Calculated properties

Ga$_3$PAsSb (space group P-4m2, No. 115), neutral phosphorus-on-arsenic antisite, calculated in a cell of 24 atoms by HSE06 → theoretical largest spacing between adjacent energy levels near the Fermi level 1.031 eV, theoretical occupied-unoccupied gap 1.031 eV
NaGaTe2 (space group I-42d), Si substituting for Ga (Si_Ga), 1 in 8 by r²SCANh → theoretical largest spacing between adjacent energy levels near the Fermi level 1.319 eV, theoretical occupied-unoccupied gap 0.622 eV, net μ$_{spin}$ per cell 1 μ_B, maximum local spin moment 0.158 μ_B
ilmenite-type zinc metasilicate (space group R-3, No. 148), nickel atom occupying a silicon lattice site, on 1 of 14 sublattice sites by PBEsol → theoretical largest spacing between adjacent energy levels near the Fermi level 1.985 eV, theoretical occupied-unoccupied gap 1.709 eV
silica (space group Pnnm, No. 58), nitrogen atom occupying an oxygen lattice site (site 1 of 3), 6.25% N doping by DD-RSH-CAM (remark: doubtful) → theoretical largest spacing between adjacent energy levels near the Fermi level 7.226 eV [experiment: undoped SiO2 (hexagonal, P3121): band gap = 8.9 eV (direct)]
K$_2$TlSbCl$_6$ (space group R3, No. 146) by LDA → theoretical largest spacing between adjacent energy levels near the Fermi level 2.512 eV, theoretical occupied-unoccupied gap 2.512 eV
Zr2Pt2GaBi (space group I-42d), Si substituting for Ga, 1 in 4 by HSE06 → theoretical largest spacing between adjacent energy levels near the Fermi level 1.192 eV, theoretical occupied-unoccupied gap 0.000 eV
chalcopyrite CuGaS2 (space group I-42d) by DD-r²SCANH → theoretical largest spacing between adjacent energy levels near the Fermi level 2.239 eV, theoretical occupied-unoccupied gap 2.239 eV [experiment: band gap = 2.5 eV (chalcopyrite, 298 K, direct)]
YAgZrS$_4$ (space group Imma, No. 74), neutral sulfur vacancy (next to 1 Ag, 1 Y and 2 Zr), calculated in a cell of 28 atoms by PBEsol → theoretical largest spacing between adjacent energy levels near the Fermi level 0.645 eV, theoretical occupied-unoccupied gap 0.645 eV
ordered GaSe$_{0.375}$S$_{0.625}$ (space group P1, No. 1), neutral gallium vacancy (site 3 of 8), calculated in a cell of 32 atoms by TASK → theoretical largest spacing between adjacent energy levels near the Fermi level 2.100 eV, theoretical occupied-unoccupied gap 0.000 eV
high-temperature hexagonal barium aluminate, zinc atom occupying an aluminum lattice site, on 1 of 12 sublattice sites by r2SCAN → theoretical largest spacing between adjacent energy levels near the Fermi level 4.218 eV, theoretical occupied-unoccupied gap 0.000 eV [experiment: undoped BaAl2O4 (P63): band gap = 5.8 eV (approximate)]
wurtzite cadmium sulphide (space group P6$_3$mc, No. 186), calcium atom occupying a cadmium lattice site, on 1 of 18 sublattice sites by TASK → theoretical largest spacing between adjacent energy levels near the Fermi level 2.864 eV, theoretical occupied-unoccupied gap 2.864 eV [experiment: undoped CdS (wurtzite, P63mc): band gap = 2.45 eV (direct)]
Sc4CdZnO8 (space group F-43m), neutral O vacancy (next to 3 Sc and 1 Zn), 28-atom cell by rSCAN → theoretical largest spacing between adjacent energy levels near the Fermi level 2.263 eV, theoretical occupied-unoccupied gap 2.263 eV
GaAlSe$_3$, neutral aluminum vacancy in a sheet, calculated in a cell of 60 atoms by HISS → theoretical largest spacing between adjacent energy levels near the Fermi level 2.129 eV, net μ$_{spin}$ per cell 3 μ_B, maximum local spin moment 0.542 μ_B
calcium tungstate (space group I4$_1$/a, No. 88), tin atom occupying a calcium lattice site, 25% Sn doping by optB88-vdW → theoretical largest spacing between adjacent energy levels near the Fermi level 3.155 eV, theoretical occupied-unoccupied gap 3.155 eV
ordered In$_{0.25}$Ga$_{0.5}$Al$_{0.25}$Sb (space group Amm2, No. 38) by DSH+SOC → theoretical largest spacing between adjacent energy levels near the Fermi level 0.623 eV, theoretical occupied-unoccupied gap 0.623 eV
H$_2$Cd$_2$SO$_6$ (space group C2/c, No. 15), gallium atom occupying a cadmium lattice site, on 1 of 8 sublattice sites by TM → theoretical largest spacing between adjacent energy levels near the Fermi level 2.606 eV, theoretical occupied-unoccupied gap 0.000 eV